Calculated properties

According to HSE06, NaHg₂GaO₄ in I4̄2m has a calculated Eg^dir of 1.233 eV and an orientationally averaged effective hole mass (harmonic average) of 0.637 m_e.
According to HSE06+D3, Ga₄Al₄Se₇S in P3m1 has a calculated Eg^dir of 2.063 eV.
At the HSE06 level, Pb3Zn2Sn3S8 in Cm (remark: doubtful: the gap is so narrow that the bands may be crossed or inverted) shows a calculated Eg^dir of 0.477 eV.
According to SCAN0, Y₂Ag₂ZrTiS₈ in C2/m has a calculated Eg^dir of 2.024 eV.